{"compound": "CsNaMnH6", "space_group": "F-43m", "method": "SCAN", "maximum spin magnetic moment on a single atom [μ_B]": 3.030}
{"compound": "Ta2O5", "space_group": "Cmmm, No. 65", "system": "+0.5% biaxial strain in the (001) plane", "method": "PBEsol", "remark": "without LO-TO splitting", "highest optical phonon frequency at Γ [cm-1]": 833}
{"compound": "TiPdSi2", "space_group": "Pmn21, No. 31", "system": "+2% uniaxial strain along [100]", "method": "PET-MAD-S 1.6 (machine-learned potential)", "E_strained − E_unstrained [meV per atom]": 2.084, "uniaxial stress (tension positive) [GPa]": 2.331}
{"compound": "SnC", "space_group": "P63mc, No. 186", "method": "LAK", "computed bandgap energy [eV]": 1.45}
{"compound": "BaCaHf2O6", "space_group": "P4mm, No. 99", "system": "P4mm order with 67% unlike pairs", "method": "LDA", "crystallographic density D_x [g/cm3]": 7.629, "nearest-neighbor distance averaged over all atoms [Å]": 2.132, "lattice parameter a [Å]": 5.760, "c lattice constant [Å]": 4.135}
{"compound": "SrSnO3", "space_group": "Pm-3m, No. 221", "system": "at 20 GPa", "method": "LDA", "remark": "without LO-TO splitting", "highest optical phonon frequency at Γ [cm-1]": 876}
{"compound": "ordered Si0.5Ge0.5", "space_group": "P3m1, No. 156", "system": "+3.6% biaxial strain in the (0001) plane", "method": "GFN1-xTB (tight binding)", "average volume per atom [Å³/atom]": 24.3}
{"compound": "Sc2YAlO6", "space_group": "R3, No. 146", "method": "PBEsol", "remark": "doubtful: it includes the strain energy of another functional's geometry", "E_form [eV per atom]": -3.42}
{"compound": "cristobalite-type BAsO4", "space_group": "I-4", "system": "-1.5% biaxial strain in the (110) plane", "method": "HSE06@PBE", "computed E_g^dir [eV]": 6.856}
{"compound": "MoFeSn", "space_group": "P63/mmc, No. 194", "system": "-3% biaxial strain in the (0001) plane", "method": "PBEsol", "DOS near E_F (about ±0.2 eV) [states/eV per atom]": 0.880, "maximum spin magnetic moment on a single atom [μ_B]": 1.924, "E_strained − E_unstrained [meV per atom]": 34.05, "average in-plane normal stress (+ tensile, − compressive) [GPa]": -12.22}
{"compound": "CdZn3S2Se2", "space_group": "P3m1, No. 156", "method": "PBEsol", "computed E_g^dir [eV]": 0.601}
{"compound": "Ba2RuNbO6", "space_group": "P4/mmm, No. 123", "system": "at 7.5 GPa", "method": "r²SCAN", "net magnetic moment μ [Bohr magnetons per atom]": 0.12}
{"compound": "CdSnO2", "space_group": "P4mm, No. 99", "system": "at 1 GPa", "method": "PBEsol+D3", "average volume per atom [Å³/atom]": 15.7}
{"compound": "Y3AlO6", "space_group": "Cm", "system": "+2.4% biaxial strain in the (001) plane", "method": "HSE06@PBE", "computed bandgap energy [eV]": 5.36}
{"compound": "ZrTiSn2S8", "space_group": "P2/m, No. 10", "system": "-0.8% biaxial strain in the (001) plane", "method": "PBE+D3(BJ)", "DOS near E_F (about ±0.4 eV) [states/eV per atom]": 0.153, "E_strained − E_unstrained [meV per atom]": 1.333, "average in-plane normal stress (+ tensile, − compressive) [GPa]": -1.153}
{"compound": "BaAl2HfO6", "space_group": "P4/mmm, No. 123", "system": "at 7.5 GPa", "method": "revTPSS", "electron effective mass [m₀]": 0.50}